DFT results

## Y15AuO24 (R-3)
GAM results
calculated gap between the highest occupied and lowest unoccupied levels: 0.813 eV

## Ga2Al3As2Sb3 (R3m), Sn substituting for Al (next to 3 As and 1 Sb), 1 in 12
HSE06 results
calculated gap between the highest occupied and lowest unoccupied levels: 0.000 eV

## chalcopyrite ZnGeAs2 (I-42d), Te substituting for Zn, 1 in 8
PBEsol+D3(BJ) results
calculated gap between the highest occupied and lowest unoccupied levels: 0.000 eV

## O7P2V (P1)
r2SCAN results
calculated gap between the highest occupied and lowest unoccupied levels: 1.847 eV

## TaFe2Al intermetallic (P4/mmm), neutral Al vacancy, 32-site supercell
PBEsol results
calculated gap between the highest occupied and lowest unoccupied levels: 0.000 eV

## TaP (I41md), Mn substituting for Ta, 10% Mn
PBEsol results
remark: doubtful: the moment doesn't fit the electron count, so bands are partly filled on this k-mesh
calculated gap between the highest occupied and lowest unoccupied levels: 0.000 eV

## ZnN6 (zinc nitride) (P1), In dopant on a Zn site, substitution level 1/4
DD-r2SCANH results
calculated gap between the highest occupied and lowest unoccupied levels: 3.011 eV
total spin magnetic moment of the cell: 1 μ_B
maximum site-projected spin moment: 0.221 μ_B

## beta-Al2O5Ti (Cmcm), Ru dopant on a Ti site, substitution level 1/6
PBEsol results
calculated gap between the highest occupied and lowest unoccupied levels: 0.157 eV

## CuHg2InSe4 (copper mercury indium selenide) (Cm), neutral In vacancy, 32-site supercell
r2SCAN+rVV10 results
calculated gap between the highest occupied and lowest unoccupied levels: 0.000 eV

## half-Heusler BiPdY (F-43m), neutral Bi vacancy, 24-site supercell
TM results
calculated gap between the highest occupied and lowest unoccupied levels: 0.000 eV

## CdZn3S3Se (Pma2), neutral Zn vacancy (next to 2 S and 2 Se), 32-atom cell
HSE06 results
calculated gap between the highest occupied and lowest unoccupied levels: 0.000 eV

## SrV2O5 (P21/m)
DD-r2SCANH results
calculated gap between the highest occupied and lowest unoccupied levels: 3.042 eV
maximum site-projected spin moment: 0.792 μ_B

## Pb2SSnTe2 (P-3m1), P dopant on a S site, substitution level 1/4
AM05 results
calculated gap between the highest occupied and lowest unoccupied levels: 0.000 eV

## Cd5S2Te4Zn (Pm), neutral Zn interstitial, 24-site supercell
optB88-vdW results
remark: doubtful: the k-points may have missed a band edge, or a crossing of bands
calculated gap between the highest occupied and lowest unoccupied levels: 0.150 eV

## AsGa6In2Sb7 (P1)
HSE06 results
calculated gap between the highest occupied and lowest unoccupied levels: 0.026 eV

## Cu2CdGeTe4 (I-42m), Ga substituting for Cd, 1 in 5
vdW-DF3-opt1 results
calculated gap between the highest occupied and lowest unoccupied levels: 0.000 eV